DFT results

When the Hf_{In} defect in Mg2InAsTe2 [Cmc21] is calculated with the study of a defect in HSE06 (with r2SCAN+rVV10's lattice and size correction), the HSE06 hafnium donor ionization energy is 0.34 eV and the HSE06 energy separation between the deepest defect level and the nearest band edge is 0.34 eV.
We ran a hydrogen-like model (on r2SCAN's band mass) on the Hf_{Al} defect in ZnGaAlSiN4 [Pc] (remark: a hydrogen-like estimate) and found that its HSE06 hafnium donor ionization energy is 0.05 eV and its HSE06 energy separation between the deepest defect level and the nearest band edge is 0.05 eV.